Relaxed structures from a DFT study of Os on Ti's site in TiO2 (P42/mnm)

They can include metastable forms, forms that only their symmetry keeps from distorting, and reference structures, such as a clean host or a free molecule. Many lattices were held, and may come from another functional. Learned potentials proposed many of the starting structures, and made any amorphous part.

A supercell with the defect (96 O, 1 Os and 47 Ti atoms, charge +1, net moment 3 μB), relaxed in HSE06:
144
Lattice="0 9.1924 8.8595 9.1924 0 -8.8595 0 9.1924 -8.8595" pbc="T T T"
O 7.791 7.79 -14.77
O 8.299 5.492 -13.29
Ti 6.91 6.904 -13.273
O 5.493 8.299 -13.289
O 8.302 10.084 -13.289
O 7.791 7.789 -11.813
Ti 4.605 9.186 -11.812
O 6.003 10.599 -11.813
O 7.788 12.382 -11.813
O 8.298 5.49 -10.336
Ti 6.893 6.884 -10.328
O 5.492 8.297 -10.337
O 3.703 10.087 -10.335
O 8.301 10.084 -10.336
Ti 6.898 11.506 -10.34
O 5.49 12.897 -10.334
O 8.298 14.683 -10.336
O 7.786 3.192 -8.86
Ti 4.597 4.594 -8.857
O 5.999 5.998 -8.86
O 3.194 7.784 -8.86
O 7.789 7.787 -8.859
Ti 4.609 9.207 -8.858
O 6.003 10.597 -8.859
O 3.185 12.375 -8.859
O 7.788 12.383 -8.86
Ti 4.6 13.79 -8.86
Ti 9.19 13.802 -8.856
O 8.296 0.895 -7.389
Ti 6.872 2.304 -7.387
O 5.488 3.705 -7.383
O 3.706 5.487 -7.383
O 8.297 5.489 -7.382
Ti 2.323 6.875 -7.38
Ti 6.894 6.891 -7.387
O 0.897 8.297 -7.388
O 5.492 8.298 -7.382
O 3.703 10.087 -7.383
O 8.301 10.085 -7.383
Ti 2.317 11.513 -7.36
Ti 6.892 11.5 -7.381
O 5.49 12.898 -7.384
O 8.3 14.682 -7.383
Ti 6.871 16.091 -7.355
O 6.003 1.406 -5.906
O 3.193 3.192 -5.904
O 7.788 3.189 -5.906
Ti 4.602 4.594 -5.898
Ti 9.178 4.588 -5.903
O 1.407 6.003 -5.905
O 6 6 -5.904
O 3.191 7.786 -5.906
O 7.791 7.789 -5.906
Ti 4.595 9.192 -5.907
O 1.402 10.595 -5.91
O 6.002 10.599 -5.906
O 3.193 12.384 -5.91
O 7.788 12.383 -5.907
Ti 4.602 13.794 -5.911
Ti 9.187 13.793 -5.908
O 6.001 15.194 -5.91
Ti 0.012 9.198 -5.836
Ti 6.885 2.303 -4.429
O 0.895 3.7 -4.429
O 5.49 3.704 -4.428
O 3.705 5.488 -4.427
O 8.299 5.491 -4.43
Ti 2.307 6.879 -4.426
Ti 6.902 6.906 -4.443
O 0.893 8.3 -4.429
O 5.493 8.298 -4.429
O 3.701 10.086 -4.43
O 8.301 10.084 -4.431
Ti 2.292 11.486 -4.413
Ti 6.879 11.499 -4.427
O 0.895 12.893 -4.43
O 5.489 12.897 -4.432
O 3.704 14.681 -4.432
Ti 2.302 16.078 -4.425
O 3.193 3.191 -2.95
Ti 0.003 4.592 -2.95
O 1.406 6.002 -2.954
O 6.001 6.001 -2.95
O 3.192 7.786 -2.953
O 7.791 7.79 -2.95
Ti 4.592 9.191 -2.953
Ti 9.187 9.192 -3.023
O 1.403 10.596 -2.954
O 6.003 10.599 -2.954
O 3.194 12.385 -2.956
O 7.787 12.382 -2.953
Ti 0.011 13.796 -2.951
Ti 4.594 13.794 -2.963
O 1.406 15.195 -2.954
O 6.001 15.192 -2.956
O 3.191 16.979 -2.954
Ti 4.594 4.594 -2.949
Ti 0.001 9.193 -2.918
Ti 2.318 2.304 -1.501
O 0.896 3.703 -1.476
O 3.704 5.487 -1.475
Ti 2.306 6.888 -1.471
Ti 6.873 6.878 -1.498
O 0.893 8.3 -1.476
O 5.491 8.298 -1.476
O 3.703 10.087 -1.477
O 8.297 10.087 -1.471
Ti 2.295 11.497 -1.47
Ti 6.871 11.516 -1.475
O 0.898 12.895 -1.478
O 5.489 12.897 -1.476
O 3.705 14.68 -1.477
Ti 2.328 16.076 -1.465
O 0.897 17.49 -1.471
Os 0.001 0 -0.001
O 1.383 1.384 -0.001
Ti 0.002 4.588 0.001
O 1.406 6.003 0
O 6.009 6.009 -0.001
O 3.191 7.787 -0.001
O 7.81 7.809 0
Ti 0 9.191 0
Ti 4.587 9.188 -0.001
O 1.405 10.598 0
O 6 10.601 0
O 3.195 12.386 0
O 1.408 15.193 0
O 0.896 3.702 1.476
O 3.705 5.488 1.475
Ti 2.298 6.879 1.484
O 0.893 8.3 1.476
O 5.492 8.297 1.475
O 3.702 10.087 1.477
Ti 2.298 11.501 1.472
O 0.897 12.896 1.477
Ti 0.002 9.194 2.917
O 1.407 6.003 2.953
O 3.192 7.786 2.953
Ti 4.582 9.195 2.958
O 1.403 10.596 2.953
O 0.893 8.301 4.429
O 3.701 10.085 4.429
Ti 2.285 11.486 4.416
O 1.403 10.595 5.91
